{"formula": "lone gold atom on a free-standing one-layer 1T-SnS2 membrane with two S vacancies, one in each face and as near each other as possible", "case": "adatom at its adsorption site, supercell with 46 sheet atoms", "xc": "r2SCAN+rVV10", "highest filled level relative to the vacuum (on the atom's side) [eV]": -5.51, "lowest empty level relative to the vacuum (on the atom's side) [eV]": -5.26}
{"formula": "SiF3N(CH3)2/t-WSi2(112) (Si-terminated)", "xc": "rev-vdW-DF2", "remark": "this method missed its lab check on binding energies", "harmonic free energy of adsorption at 10 Pa (200 °C) [eV]": 0.57, "harmonic free energy of adsorption at 10 Pa (300 °C) [eV]": 0.85, "harmonic free energy of adsorption at 10 Pa (400 °C) [eV]": 1.12}
{"formula": "N-for-O substitution in amorphous In-Zn oxide with 1 In to every 5 Zn", "case": "E_F at CBM, vs. ½N2 and ½O2, original O-site coordination: 1 Zn (1.94 Å) + 2 In (2.09, 2.25 Å)", "xc": "r²SCAN", "remark": "a learned potential made the glass; not checked against measurements, and a related check on crystals missed; one site in one model; may include the glass's own relaxation", "formation energy (charge +1) [eV]": 4.39, "formation energy (charge -1) [eV]": 4.11}
{"formula": "α-cristobalite SiO2(101) with 4.9 Q3 silanols per nm² before adsorption, after taking up 4.9 HF per nm²", "case": "reaction HF(g) → HF(surface, split or whole), lateral cell area of 1.63 nm²", "xc": "RPA@PBEsol//r2SCAN+rVV10", "remark": "not checked against measurements", "mean reaction energy (from zero up to this coverage) [eV]": -0.73}
{"formula": "parallel MoS2 bilayer whose stacking order changes from AbA BcB to AbA CaC as one layer slides over the other", "case": "under a normal load of 4 GPa, stacking sequence read from the bottom, uppercase = anion", "xc": "HSE06-D3(BJ) on r2SCAN+rVV10 geometries", "remark": "not checked against measurements", "change in the electrostatic potential step (vacuum above minus below) [mV]": 199.3, "switchable 2D polarization (half the magnitude of the change in the vertical dipole per area) [pC/m]": 0.882}
{"formula": "gaseous V(NEtMe)2", "case": "name: bis(ethylmethylamido)vanadium", "xc": "PBE0-D3(BJ)//ωB97X-D3(BJ)", "remark": "not checked against measurements", "vertical ionization energy [eV]": 6.34, "adiabatic ionization energy [eV]": 5.63, "adiabatic electron affinity [eV]": 0.38, "anion vertical detachment energy [eV]": 0.65}
{"formula": "distorted cubic TaN(100) without adsorbates", "case": "O atom (bonded to Ta of the surface; one of 2 alike) of reacted O2 (split into 2 × O (on Ta)), 0.65 nm⁻² coverage", "xc": "r2SCAN ΔSCF on r2SCAN+rVV10 geometries", "remark": "not checked against measurements; the thin slab distorts; the surface is metastable, as it has a lower form; the slab is probably too thin, so it may be 0.4 eV off; other products may be lower", "core-level O 1s binding-energy shift (relative to O bonded to 2 H in gaseous H2O, after adding the adsorbate-free surface's work function) [eV]": -6.58, "initial-state part of the O 1s shift (relative to O bonded to 2 H in gaseous H2O, after adding the adsorbate-free surface's work function) [eV]": -1.08, "final-state (screening) part of the O 1s shift (relative to O bonded to 2 H in gaseous H2O, after adding the adsorbate-free surface's work function) [eV]": -5.50}
{"formula": "polar o-HfO2 with 6.25% of the cations replaced by Ti", "case": "(001) film, equibiaxial strain -2%, one SQS realization, cell contents Hf30Ti2O64", "xc": "LDA", "remark": "not checked against measurements", "lattice constant a [Å]": 5.067, "lattice constant b [Å]": 4.859, "lattice constant c [Å]": 5.053}
{"formula": "a-InGaZnO4 at a low density of 5.24 g/cm³", "case": "Zn atom (bonded to 4 O; 2.45 Å from the defect) at interstitial H (charge -1; as H on metal; nearest metals In at 1.8 Å, Zn at 2.0 Å, Zn at 2.4 Å, Zn at 2.5 Å and In at 3.2 Å)", "xc": "r²SCAN", "remark": "such values missed their lab check; a learned potential made the glass; usually not the lowest form at this charge", "quadrupole coupling C_Q of ⁶⁷Zn [MHz]": 21.9, "field-gradient asymmetry η": 0.83}
{"formula": "amorphous multicomponent oxide with In, Ga and Zn cations in a mole ratio of 1:4:1", "case": "Ga atom (neighbours O at 1.87, 1.88, 2.03 and 2.08 Å; H at 1.56 Å; nearest metal Ga at 2.90 Å; 1.56 Å from the defect) at an O vacancy holding one H (charge -1; as H on metal; the missing O was bonded to 3 Ga; nearest metals Ga at 1.5 Å, Ga at 1.6 Å, Ga at 2.1 Å, Ga at 2.7 Å and Ga at 3.4 Å)", "xc": "HSE06 on r2SCAN geometries", "remark": "such values missed their lab check; a learned potential made the glass; metals trap two of the electrons, and in HSE06 such forms are almost never as stable as charge +1", "quadrupole coupling C_Q of ⁷¹Ga [MHz]": 37.2, "field-gradient asymmetry η": 0.66}
{"formula": "transition state for the gas-phase protolysis reaction TaBr5 + HCl → TaBr4Cl + HBr", "case": "singlet reaction channel", "xc": "ωB97X-D3(BJ)", "Ta-Br distance (breaking bond) [Å]": 2.73, "Ta-Br Mayer bond order (breaking bond)": 0.59, "H-Cl distance (breaking bond) [Å]": 1.59, "H-Cl Mayer bond order (breaking bond)": 0.40, "Ta-Cl distance (forming bond) [Å]": 2.54, "Ta-Cl Mayer bond order (forming bond)": 0.65}
{"formula": "amorphous phase of Ta2O5", "case": "reaction Ta-O + H2O → Ta-OH + H-O of one molecule with one Ta-O bond, at a typical Ta–O–Ta linkage of 141°, breaking bond 1.81 Å, target Ta bonded to 5 O, leaving O to 2 Ta", "xc": "r2SCAN on r2SCAN+rVV10 geometries", "remark": "barely checked against measurements; a learned potential made the glass; probably about 0.2 eV too low, to judge by coupled cluster on molecules; the search is unsure in glasses with a metal; the attacked bond doesn't fully break", "transition-state energy (relative to the free gas and the empty glass) [eV]": 1.20}